First-principles data

With r2SCAN+rVV10, we obtain for amorphous Al47Hf39Si14 oxide (remark: a learned potential made the glass) an average Born effective charge of Al of 2.94 e, an average Born effective charge of Hf of 4.70 e, an average Born effective charge of O of -2.09 e and an average Born effective charge of Si of 3.40 e.

With r2SCAN+rVV10, we obtain for amorphous (Ta0.92Nb0.08)2O5 (remark: a learned potential made the glass) an average Born effective charge of Nb of 5.97 e, an average Born effective charge of O of -2.49 e and an average Born effective charge of Ta of 6.22 e.

Calculations on amorphous In70Ge30 oxide with r2SCAN+rVV10 (remark: a learned potential made the glass) yield an average Born effective charge of Ge of 3.49 e, an average Born effective charge of In of 3.30 e and an average Born effective charge of O of -2.04 e.

With r2SCAN+rVV10, we obtain for amorphous germanium-selenium-sulfur (25 at.% Ge, 46 at.% Se and 29 at.% S) (remark: a learned potential made the glass) an average Born effective charge of Ge of 2.41 e, an average Born effective charge of S of -1.12 e and an average Born effective charge of Se of -0.61 e.

With r2SCAN+rVV10, we obtain for amorphous Si0.47C0.53:H (34 at.% H, ρ = 2.326 g/cm³) (remark: a learned potential made the glass) an average Born effective charge of C of -2.07 e, an average Born effective charge of H of -0.14 e and an average Born effective charge of Si of 2.46 e.

Calculations on amorphous Zr34.1Sc5.1O31N29.8 with r2SCAN+rVV10 (remark: a learned potential made the glass) yield an average Born effective charge of N of -3.46 e, an average Born effective charge of O of -2.79 e, an average Born effective charge of Sc of 3.76 e and an average Born effective charge of Zr of 5.02 e.

With r2SCAN+rVV10, we obtain for amorphous Sn29In28Ga26Si17 oxide (remark: a learned potential made the glass) an average Born effective charge of Ga of 2.98 e, an average Born effective charge of In of 3.28 e, an average Born effective charge of O of -1.96 e, an average Born effective charge of Si of 3.34 e and an average Born effective charge of Sn of 3.94 e.

With r2SCAN+rVV10, we obtain for amorphous P12Se88 (remark: a learned potential made the glass) an average Born effective charge of P of 1.59 e and an average Born effective charge of Se of -0.22 e.

With r2SCAN+rVV10, we obtain for amorphous germanium-arsenic-selenium (16 at.% Ge, 11 at.% As and 73 at.% Se) (remark: a learned potential made the glass) an average Born effective charge of As of 1.67 e, an average Born effective charge of Ge of 2.40 e and an average Born effective charge of Se of -0.79 e.

With r2SCAN+rVV10, we obtain for amorphous germanium-antimony-selenium (10 at.% Ge, 24 at.% Sb and 66 at.% Se) (remark: a learned potential made the glass) an average Born effective charge of Ge of 2.56 e, an average Born effective charge of Sb of 3.10 e and an average Born effective charge of Se of -1.52 e.

Calculations on amorphous Ge3Te2S5 with r2SCAN+rVV10 (remark: a learned potential made the glass) yield an average Born effective charge of Ge of 2.57 e, an average Born effective charge of S of -1.48 e and an average Born effective charge of Te of -0.16 e.

With r2SCAN+rVV10, we obtain for amorphous Al-Y-Ti-O (cation ratio Al:Y:Ti = 74:15:11) (remark: a learned potential made the glass) an average Born effective charge of Al of 2.85 e, an average Born effective charge of O of -2.02 e, an average Born effective charge of Ti of 4.32 e and an average Born effective charge of Y of 3.69 e.

Calculations on amorphous Zn40In28Sn25Ga7 oxide with r2SCAN+rVV10 (remark: a learned potential made the glass) yield an average Born effective charge of Ga of 2.92 e, an average Born effective charge of In of 3.24 e, an average Born effective charge of O of -2.07 e, an average Born effective charge of Sn of 3.95 e and an average Born effective charge of Zn of 2.15 e.

Calculations on amorphous Al28.9Hf12.4O39.9N18.8 with r2SCAN+rVV10 (remark: a learned potential made the glass) yield an average Born effective charge of Al of 2.81 e, an average Born effective charge of Hf of 4.54 e, an average Born effective charge of N of -2.63 e and an average Born effective charge of O of -2.21 e.

Calculations on amorphous Si54Al46 oxide with r2SCAN+rVV10 (remark: a learned potential made the glass) yield an average Born effective charge of Al of 2.73 e, an average Born effective charge of O of -1.67 e and an average Born effective charge of Si of 3.16 e.

With r2SCAN+rVV10, we obtain for amorphous Ta55La18Nb16Hf11 oxide (remark: a learned potential made the glass) an average Born effective charge of Hf of 5.26 e, an average Born effective charge of La of 4.57 e, an average Born effective charge of Nb of 5.60 e, an average Born effective charge of O of -2.45 e and an average Born effective charge of Ta of 5.85 e.

With r2SCAN+rVV10, we obtain for amorphous Al51Si49 oxynitride with 22% N (remark: a learned potential made the glass) an average Born effective charge of Al of 2.78 e, an average Born effective charge of N of -2.11 e, an average Born effective charge of O of -1.82 e and an average Born effective charge of Si of 3.15 e.

Calculations on amorphous (Hf0.1Te0.9)O2 with r2SCAN+rVV10 (remark: a learned potential made the glass) yield an average Born effective charge of Hf of 5.56 e, an average Born effective charge of O of -2.19 e and an average Born effective charge of Te of 4.27 e.

With r2SCAN+rVV10, we obtain for amorphous Hf67Al33 oxide (remark: a learned potential made the glass) an average Born effective charge of Al of 3.02 e, an average Born effective charge of Hf of 4.81 e and an average Born effective charge of O of -2.29 e.

Calculations on amorphous Sb35Ge13Se27Te25 with r2SCAN+rVV10 (remark: a learned potential made the glass) yield an average Born effective charge of Ge of 2.21 e, an average Born effective charge of Sb of 2.53 e, an average Born effective charge of Se of -2.47 e and an average Born effective charge of Te of -2.02 e.

With r2SCAN+rVV10, we obtain for amorphous Sn-Si-In-O (cation ratio Sn:Si:In = 56:23:21) (remark: a learned potential made the glass) an average Born effective charge of In of 3.36 e, an average Born effective charge of O of -1.97 e, an average Born effective charge of Si of 3.40 e and an average Born effective charge of Sn of 4.02 e.

Calculations on amorphous Ge20S42Te38 with r2SCAN+rVV10 (remark: a learned potential made the glass; the alloy has partly unmixed) yield an average Born effective charge of Ge of 2.70 e, an average Born effective charge of S of -1.50 e and an average Born effective charge of Te of 0.22 e.

Calculations on amorphous germanium-arsenic-selenium (22 at.% Ge, 44 at.% As and 34 at.% Se) with r2SCAN+rVV10 (remark: a learned potential made the glass) yield an average Born effective charge of As of 0.16 e, an average Born effective charge of Ge of 2.00 e and an average Born effective charge of Se of -1.51 e.

With r2SCAN+rVV10, we obtain for amorphous (Al0.54B0.46)2O3 (remark: a learned potential made the glass) an average Born effective charge of Al of 2.79 e, an average Born effective charge of B of 2.21 e and an average Born effective charge of O of -1.68 e.

Calculations on amorphous Si68Ca26B6 oxynitride with 45% N with r2SCAN+rVV10 (remark: a learned potential made the glass) yield an average Born effective charge of B of 1.76 e, an average Born effective charge of Ca of 2.41 e, an average Born effective charge of N of -2.21 e, an average Born effective charge of O of -1.91 e and an average Born effective charge of Si of 3.10 e.

Calculations on amorphous Mg/Ga-doped SnO2 (19 cation % Mg and 5 cation % Ga) with r2SCAN+rVV10 (remark: a learned potential made the glass) yield an average Born effective charge of Ga of 2.95 e, an average Born effective charge of Mg of 2.19 e, an average Born effective charge of O of -2.03 e and an average Born effective charge of Sn of 4.03 e.

With r2SCAN+rVV10, we obtain for amorphous germanium-antimony-selenium (16 at.% Ge, 20 at.% Sb and 64 at.% Se) (remark: a learned potential made the glass) an average Born effective charge of Ge of 2.51 e, an average Born effective charge of Sb of 2.88 e and an average Born effective charge of Se of -1.53 e.

With r2SCAN+rVV10, we obtain for amorphous Ta-Ti-Ge-Hf-O (cation ratio Ta:Ti:Ge:Hf = 52:21:20:7) (remark: a learned potential made the glass) an average Born effective charge of Ge of 3.95 e, an average Born effective charge of Hf of 5.25 e, an average Born effective charge of O of -2.36 e, an average Born effective charge of Ta of 6.07 e and an average Born effective charge of Ti of 4.95 e.

Calculations on amorphous Si24Al16.7O31.4N27.8 with r2SCAN+rVV10 (remark: a learned potential made the glass) yield an average Born effective charge of Al of 2.78 e, an average Born effective charge of N of -2.26 e, an average Born effective charge of O of -1.92 e and an average Born effective charge of Si of 3.20 e.

Calculations on amorphous Hf-Al-Ti-O (cation ratio Hf:Al:Ti = 70:21:9) with r2SCAN+rVV10 (remark: a learned potential made the glass) yield an average Born effective charge of Al of 3.00 e, an average Born effective charge of Hf of 4.95 e, an average Born effective charge of O of -2.39 e and an average Born effective charge of Ti of 4.64 e.

With r2SCAN+rVV10, we obtain for amorphous Zn-Ge-W-O (cation ratio Zn:Ge:W = 52:28:20) (remark: a learned potential made the glass) an average Born effective charge of Ge of 3.51 e, an average Born effective charge of O of -1.88 e, an average Born effective charge of W of 5.08 e and an average Born effective charge of Zn of 2.25 e.

With r2SCAN+rVV10, we obtain for amorphous Si-Al-O (cation ratio Si:Al = 62:38) (remark: a learned potential made the glass) an average Born effective charge of Al of 2.62 e, an average Born effective charge of O of -1.63 e and an average Born effective charge of Si of 3.16 e.